[HSE12] Ir3Ni5 (space group Cmmm): density of states N(E) averaged over approximately EF ± 0.4 eV = 0.654 states/eV per atom
[PBEsol] CoFe2(110) surface (space group I4/mmm), 4.0 Å film: surface energy per unit area = 2.72 J/m^2
[MS0] Al2Ga3Y(10-10) surface (space group P-3m1), 3.9 Å film (remark: doubtful: it includes the strain energy of another functional's geometry): surface energy per unit area = 1.17 J/m^2
[PBEsol] C2HfSi (space group P-4m2), neutral Vac_Hf, 32-atom cell, from the pure elements: formation energy E_f = 3.43 eV
[PBEsol] CoIrRhRu2 (space group C2/c): mean atomic volume = 12.9 Å3/atom
[EAM (force field)] TiW2(001) surface (space group I4/mmm), 19.0 Å film: surface energy per unit area = 3.38 J/m^2
[r²SCAN+D3(BJ)-ATM] AlGa2Sb3 (space group Pmm2), Sn_Ga (site 2 of 3), 1 in 8 (remark: doubtful): substitution energy = 1.12 eV
[HSE06] scheelite YLF, La_Y, 1 in 4: lattice parameter a = 5.219 Å, lattice parameter c = 10.96 Å, average distance from the impurity site to the 8 nearest atoms = 2.407 Å, relative change in mean atomic volume = 3.715 %
[HISS] Al2CoNi2Ti(010) surface (space group Cmmm), 6.2 Å film: density of states N(E) averaged over approximately EF ± 0.2 eV = 0.406 states/eV per atom
[r2SCAN] As3CdSbSn2Zn (space group P1): mean atomic volume = 28.3 Å3/atom
[PBEsol] Ge2Te3, sheet: density of states N(E) averaged over approximately EF ± 0.4 eV = 0.443 states/eV per atom
[HSE06] Cu3Pd2 (space group C2/m), neutral Vac_Cu (site 2 of 2), 30-atom cell, Cu-rich (remark: doubtful: it includes the strain energy of another functional's geometry): formation energy E_f = 1.25 eV
[EAM (force field)] CoPdNi (space group C2/m), (100) surface, 21.3 Å film: surface energy per unit area = 1.67 J/m^2
[r2SCAN] Ca9In3O2 (space group P-3m1): lattice parameter a = 6.997 Å, lattice parameter c = 8.557 Å
[HSE06] GeSbTe3 (space group P21/m), sheet, 1 layer: E_vac − EF = 5.00 eV
[WC] Be17Ta2 (space group R-3m): density of states N(E) averaged over approximately EF ± 0.4 eV = 0.176 states/eV per atom
[r2SCAN] Bi3InTe6 (space group Cmc21), neutral H_i, 40-atom cell: maximum change in position of a host atom = 0.745 Å
[PBEsol] ordered In0.5Al0.5S(010) surface (space group Ima2), 13.5 Å film: calculated energy band gap = 1.11 eV
[PBEsol] ScAgSe2 (space group R3m), Te substituting for Se (6-fold site), 1 in 14: calculated widest gap in the density of states around EF = 0.646 eV, calculated energy gap between occupied and unoccupied states = 0.646 eV
[HSE06] AlLa3S7V (space group P63), neutral Al_La, 24-atom cell, from the pure elements (remark: not the ground state; doubtful: it includes the strain energy of another functional's geometry): formation energy E_f = 4.74 eV
[PBEsol+DMFT] LaMoO4 (space group C2/c): largest local d moment surviving at long times in the paramagnet = 0.845 μB, maximum short-time (τ = 0) d-shell moment = 1.638 μB
[HSE06] ordered Hf0.5Ti0.5Ni(010) surface (space group P21/m), 7.9 Å film: calculated energy band gap = 0.00 eV
[PBEsol] MoV3 (space group Fm-3m), neutral Va_V (next to 4 Mo and 4 V), 32-atom cell: density of states N(E) averaged over approximately EF ± 0.4 eV = 1.271 states/eV per atom
[LDA] Ga6InP7 (space group Imm2), neutral Vac_P (site 1 of 4), 28-atom cell, from the pure elements (remark: doubtful: it includes the strain energy of another functional's geometry): formation energy E_f = 3.47 eV